Computed values

* baddeleyite (ZrO2), Sc_Zr–H_i pair, charge 0, atom: Sc with 7 O at 2.10 to 2.21 Å and 1 H at 2.24 Å, part of the defect: HSE06 ΔSCF on r²SCAN geometries (remark: such values missed their lab check, which had only other elements) Sc 2p core-level shift with respect to Sc_Zr in the -1 charge state 0.29 eV
* monoclinic HfO2, Sc_Hf–Va_O pair, charge +1, on the O site with 3 Hf at 2.04 to 2.14 Å, atom: Sc with 6 O at 2.05 to 2.24 Å, part of the defect: r²SCAN ΔSCF (remark: such values missed their lab check, which had only other elements) Sc 2p core-level shift with respect to Sc_Hf in the -1 charge state 0.52 eV, Sc 2p initial-state CLS vs. Sc_Hf (q = -1) 0.56 eV, Sc 2p XPS shift due to final-state effects (referenced to scandium substituting for hafnium in the -1 charge state) -0.04 eV